Computed values

Formula & Symmetry & System & Method & Remark & Result \\
\hline
WFePt2 & P4/mmm & - & DFT-PBEsol & - & calculated bandgap 0.0 eV \\
HfTa2MoC3 & Cm & - & r2SCAN+SOC & - & electronic DOS in a window of about ±0.4 eV centered on the Fermi energy 0.253 states/eV per atom \\
Zr12PdIn3 & P4/mmm & - & WC & doubtful: it includes the strain energy of another functional's geometry & ΔE$_f$ -0.3 eV atom⁻¹ \\
AuAgBa$_2$As$_2$(11-20) surface & P-6m2, hexagonal & film thickness 6.8 Å & DFT-PBEsol & - & electron work function 3.6 eV \\
Ta2Sn & I4/mmm & - & optB88-vdW & - & electronic DOS in a window of about ±0.4 eV centered on the Fermi energy 0.494 states/eV per atom \\
MoWSeTe$_3$ & Pmn2$_1$, orthorhombic & nanosheet, 1L & DFT (LDA) & - & directionally averaged hole effective mass (harmonic mean) 0.579 m₀ \\
ZnCaBa & - & thin (110)-oriented layer, ~11 Å thick, outermost Ba replaced by Eu & DFT-PBEsol & - & magnetic moment per atom 1.2 μ_B/atom \\
TlYSSe(11-20) surface & P6$_3$mc, hexagonal & film thickness 6.0 Å & DFT-HSE06 & - & surface energy 0.6 J/m² \\
NiFeSr$_2$O$_6$ & Fm-3m, cubic & neutral iron-site vacancy, 40-atom simulation cell, with respect to the elemental phases & DFT-r2SCAN & - & defect formation energy 8.3 eV \\
MnCd$_4$S$_4$Se(100) surface & I-4, tetragonal & film thickness 4.6 Å & DFT-HSE06 & - & nearest-neighbor distance averaged over all atoms 2.403 Å; height difference between the highest and lowest nuclei in the film 3.588 Å; minimum nearest-neighbour distance 2.360 Å \\
Ge$_7$S$_3$SeTe$_3$ & P1, triclinic & antimony incorporated on the germanium sublattice (next to 1 S and 2 Se), substitution level 1/14 & PET-OMat-S (machine-learned potential) & doubtful & ΔE$_{sub}$ 0.5 eV \\
niobium diselenide & Cm, monoclinic & - & BEEF-vdW & - & electronic DOS in a window of about ±0.4 eV centered on the Fermi energy 0.741 states/eV per atom \\
B$_3$NPAs & Cm, monoclinic & - & DFT-PBEsol & - & Debye temperature derived from elastic moduli 785.7 K \\
CdMgSSe & Cm, monoclinic & neutral cadmium self-interstitial, 36-atom host supercell & r2SCANh & doubtful & calculated widest band gap in the vicinity of the Fermi level 1.392 eV \\
Cm$_3$CdO$_4$ & Pm-3m, cubic & - & DFT-r2SCAN & not the ground state & maximum zone-centre phonon frequency ω$_{max}$ of the modelled cell 323.2 cm⁻¹; largest single-site spin moment (m$_{max}$) 6.589 μB; mixing energy relative to CmO and CdO in the Fm-3m structure -7.095 meV/atom \\
AgPt$_5$Mg$_6$ & - & thin (001)-oriented layer, film thickness ca. 14 Å, Miller indices {101} in the underlying tetragonal lattice, In substitution at the outermost Mg positions & MS0 & - & electronic DOS in a window of about ±0.2 eV centered on the Fermi energy 0.274 states/eV per atom \\